rev-vdW-DF2 predicts that an ordered monolayer of the thiol C12H10S (R-SH → RS* + H*, R = biphenyl-4-yl, H* on a surface anion) on adsorbate-free wurtzite-structure ZnO(10-10) (2.39 molecules per square nanometre, with 2 in the computational cell) (remark: this kind of calculation missed its lab check; such changes were mostly too negative) has a surface-dipole contribution to the work function change on coating (vacuum-level step, no band bending) of -0.69 eV.
optB88-vdW on rev-vdW-DF2 geometries predicts that an ordered monolayer of the phosphonic acid C11H25O3P (R-PO(OH)2 → RPO3H* + ½ H2, R = undecyl) on bare Au(111) (3.92 molecules per nm², 2 per cell) (remark: this kind of calculation missed its lab check; such changes were mostly too negative; noisy by about 0.05 eV; without the herringbone reconstruction) has a work function shift relative to the uncoated surface of -0.58 eV.
BEEF-vdW on rev-vdW-DF2 geometries predicts that an ordered monolayer of the phosphonic acid C11H25O3P (R-PO(OH)2 → RPO3H* + ½ H2, R = undecyl) on Ir(111) (clean surface) (5.24 molecules per square nanometre, with 1 in the computational cell) (remark: this kind of calculation missed its lab check; such changes were mostly too negative) has a work function shift relative to the uncoated surface of -2.46 eV.
rev-vdW-DF2 predicts that an ordered monolayer of the sulfonic acid C10H5F17O3S (R-SO3H → RSO3* + H*, R = 1H,1H,2H,2H-perfluorodecyl, H* on a surface anion) on bare β-Ga2O3(010) (1.46 molecules per square nanometre, with 1 in the computational cell) (remark: this kind of calculation missed its lab check; such changes were mostly too negative) has a surface-dipole contribution to the work function change on coating (vacuum-level step, no band bending) of -0.19 eV.
rev-vdW-DF2 predicts that an ordered monolayer of the carboxylic acid C7H5F9O2 (R-COOH → RCOO* + H*, R = 1H,1H,2H,2H-perfluorohexyl, H* on a surface anion) on adsorbate-free monoclinic HfO2(-111) surface (3.44 molecules per square nanometre, with 3 in the computational cell) (remark: this kind of calculation missed its lab check; such changes were mostly too negative) has a surface-dipole contribution to the work function change on coating (vacuum-level step, no band bending) of -0.76 eV.
BEEF-vdW on rev-vdW-DF2 geometries gives an ordered monolayer of the thiol C18H38S (R-SH → RS* + ½ H2, R = octadecyl) on Co(0001) (clean surface) (4.76 molecules per square nanometre, with 1 in the computational cell) (remark: this kind of calculation missed its lab check; such changes were mostly too negative) a work function shift relative to the uncoated surface of -1.67 eV.
optB88-vdW on rev-vdW-DF2 geometries predicts that an ordered monolayer of the alkyne C10H18 (R-C≡CH → RCC* + ½ H2, R = octyl) on Ag(111) (clean surface) (5.56 molecules per square nanometre, with 2 in the computational cell) (remark: this kind of calculation missed its lab check; such changes were mostly too negative; noisy by about 0.05 eV) has a work function shift relative to the uncoated surface of -1.71 eV.
optB88-vdW on rev-vdW-DF2 geometries gives an ordered monolayer of the carboxylic acid C7H6O2 (R-COOH → RCOO* + H*, R = phenyl, H* on a surface anion) on unpassivated (110) face of rutile-structured TiO2 (3.49 molecules per square nanometre, with 2 in the computational cell) (remark: this kind of calculation missed its lab check; sensitive to the slab's thickness; such changes were mostly too negative) a surface-dipole contribution to the work function change on coating (vacuum-level step, no band bending) of -1.70 eV.